DFT results

[HSE06] ZnTe, Au migration by the interstitial mechanism, zinc-blende, charge -1 (remark: this method missed its lab check): three-dimensional diffusion barrier = 0.49 eV